First-principles data

When RbTlS [R3m] is calculated with AFQMC, the cohesive energy of the solid is 2.875 eV atom⁻¹. When TiAg [P-6m2] (1:1 superlattice) is calculated with rMS-RPBEl, the density of states within about 0.4 eV of the Fermi energy is 1.214 states/eV per atom. We ran MEAM (force field) on A15 V3Pt [Pm-3n] (+2.4% biaxial strain in the (001) plane, other dimensions held) and found that its total energy per atom referenced to zero strain is 22.79 meV atom⁻¹ and its average in-plane normal stress (+ tensile, − compressive) is 10.13 GPa. We ran SOGGA on BeCdO2 [I-42d] (at 1.5 GPa) and found that its computed energy band gap is 1.4 eV.